Task: estimate the HSE12s result for Zr4IrGa (I422).
Answer: calculated energy band gap 0.00 eV

Q: What does WC give for RbMgBi (P4/nmm)?
A: The calculated energy band gap is 0.32 eV.

Q: What does PBEsol give for NbNi3Al4 (Pm)?
A: The calculated energy band gap is 0.00 eV.

Experimentally, unstrained BeSe (F-43m) has a band gap of 4.2 eV.
Q: What does DSH+SOC give for zinc-blende BeSe (+0.5% biaxial strain in the (001) plane)?
A: The calculated energy band gap is 3.77 eV.

Task: estimate the LDA result for ZrAlSb2 (Amm2).
Answer: calculated energy band gap 0.00 eV

Q: What does HSE06 give for TiNiGe (Pnma) (-1.5% biaxial strain in the (001) plane)?
A: The calculated energy band gap is 0.00 eV.

Task: estimate the HSE06 result for ordered Sc0.5Al0.5N (R-3m) (+1% biaxial strain in the (0001) plane).
Answer: calculated energy band gap 1.57 eV

Q: What does HSEsol give for ordered BaZnSi0.5Sn0.5 (P-6m2)?
A: The calculated energy band gap is 0.00 eV.